Calculated properties

At the DFT-LDA level, Y$_4$SeTe$_2$ (R$\bar{3}$m, No. 166) shows a DOS near E$_F$ (about ±0.2 eV) of 0.938 states/eV per atom.